Pd3 Sb2 (space group Ibam), Va_Sb^0, simulation box of 30 atoms by DFT-r2SCAN => mean radial displacement of the defect's first coordination shell (positive outward) 0.005 Å, maximum host-atom displacement 0.174 Å
YNi4Sn6 (space group I-42m), (001) surface, 4.6 Å film by HSE12s => DOS within ~0.2 eV of EF 0.406 states/eV per atom
Cu1 Pt3 Y2 (space group P63/mmc) by DFT-PBEsol => softest optical mode frequency at q = 0 (negative if unstable) 43.95 1/cm
SrAgIn2 (space group R-3m), (11-20) surface, 4.7 Å film by DFT-HSE06 (remark: doubtful: it includes the strain energy of another functional's geometry) => surface energy γ 0.6 J/m^2